## amorphous InGaZnO4 (cooled at 270 K/ps), O atom (bonded to 1 In, 1 Ga and 1 Zn; 3.53 Å from the defect) at interstitial H (charge -1; as a hydroxyl; nearest metals Zn at 2.4 Å, Zn at 2.4 Å, In at 2.5 Å, Ga at 2.6 Å and In at 2.6 Å)
HSE06 on r²SCAN geometries results
remark: such values missed their lab check; a learned potential made the glass; metals trap two of the electrons, and in HSE06 such forms are almost never as stable as charge +1; the sign means little, as η is near 1
¹⁷O quadrupolar coupling constant C_Q: 5.72 MHz